We ran PBE on CdZn2S3 [P3m1] (-1.2% biaxial strain in the (0001) plane) and found that its volume is 21.7 Å³ per atom. When ScGa3O6 [Cm, No. 8] (-2.4% biaxial strain in the (001) plane) is calculated with PBEsol, the electron effective mass is 0.32 electron masses. When MoNbTaP3 [P-6, No. 174] is calculated with PET-OMAD-S (machine-learned potential), the shear modulus (Hill average) is 110.4 GPa, the Young's modulus (Hill average) is 278.9 GPa, the elastic constant C11 is 269.4 GPa, the elastic constant C12 is 121.3 GPa, the elastic constant C13 is 158.7 GPa and the elastic constant C33 is 398.7 GPa. When ordered Ba0.5Sr0.5ZrO3 [P4/mmm, No. 123] (-1.6% biaxial strain in the (110) plane) is calculated with MACE-MPA-0+D3(BJ) (machine-learned potential), the volume is 14.6 Å³ per atom. When a 2D slab of ordered Bi2S1.5Te1.5 (+2% uniaxial strain in its plane, at right angles to a shortest lattice vector) is calculated with PBE (remark: doubtful), the electron affinity is 4.36 eV. We ran SevenNet-0 (machine-learned potential) on AgK2F3 [P-3m1, No. 164] and found that its lowest optical phonon at the zone centre (negative if imaginary) is 48.45 cm⁻¹. We ran PBE on Co4YBa2O8 [Cmmm, No. 65] and found that its magnetic moment is 0.51 μB per atom. When ordered Hf0.25Zr0.75O2 [P1, No. 1] (-4.5% biaxial strain in the (001) plane) is calculated with PBE, the longest distance from Zr to its first shell of neighbours is 2.363 Å and the strain normal to the (001) plane is 4.397 %. We ran LDA on a 2D slab of ordered Hf0.5Zr0.5Se5 and found that its lattice constant a is 3.638 Å, its lattice constant b is 12.11 Å, its mean distance to the nearest neighbour is 2.533 Å, its height between the outermost atoms is 5.028 Å, its shortest distance from Hf to its first shell of neighbours is 2.673 Å and its longest distance from Hf to its first shell of neighbours is 2.701 Å. We ran PBE on SnO2 [P6_222, No. 180] and found that its formation energy is -1.23 eV per atom. As measured, SnO2 (cassiterite, P42/mnm) has a formation enthalpy of -581 kJ/mol (298 K). We ran PET-OMAD-S (machine-learned potential) on ε-Fe (+1.5% uniaxial strain along [11-20]) (remark: without LO-TO splitting) and found that its highest zone-center phonon is 301 cm⁻¹. We ran SCAN on Li2CdSi [P-6m2] and found that its volume is 18.0 Å³ per atom.